Sr4Pd3P (No. 25) was studied in derived from our DFT code (r²SCAN) and from the RPA on formation and cohesion (on r²SCAN's orbitals), where its excess of the RPA's formation energy over the functional's equals 0.021 eV per atom.
Within derived from our DFT code (r²SCAN) and from the RPA on formation and cohesion (on r²SCAN's orbitals), YMoN3 (No. 15) is found to have an excess of the RPA's formation energy over the functional's of 0.236 eV per atom.
Within derived from VASP (r²SCAN) and from the RPA on formation and cohesion (on r²SCAN's orbitals), LaMgAg (No. 189) is found to have an excess of the RPA's formation energy over the functional's of 0.041 eV per atom.
Within derived from VASP (r²SCAN) and from the RPA on formation and cohesion (on r²SCAN's orbitals), MgHf2C (No. 194) is found to have an excess of the RPA's formation energy over the functional's of 0.056 eV per atom.
Within derived from our DFT code (r²SCAN) and from the RPA on formation and cohesion (on r²SCAN's orbitals), Cs2S3 (No. 36) is found to have an excess of the RPA's formation energy over the functional's of -0.04 eV per atom.
antifluorite Mg2Ge (No. 225) was studied in derived from our DFT code (r²SCAN) and from the RPA on formation and cohesion (on r²SCAN's orbitals), where its excess of the RPA's formation energy over the functional's equals -0.029 eV per atom.